unsaturated Si bond on an Si atom bonded to one Ge, one O and one Si near the interface of HfO2/SiO2 on Si0.5Ge0.5(001) with the in-plane lattice constant of Si, 0.7 Å into the Si0.5Ge0.5 from interface 1, the upper (001) face of Si0.5Ge0.5 against SiO2, total charge 0, reaction: Si• + NH3 → Si-NH2 + H | r2SCAN+rVV10 (remark: one path at one site in one model; the released atom ends up bonded, not free; not checked against measurements) | initial-state energy, EIS, with the lone neutral dangling bond and NH3 in the gas phase as the energy zero -2.14 eV | apparent reaction barrier measured from the isolated neutral dangling bond and gaseous NH3 0.66 eV | energy change from the isolated neutral dangling bond and gaseous NH3 to the final state -0.90 eV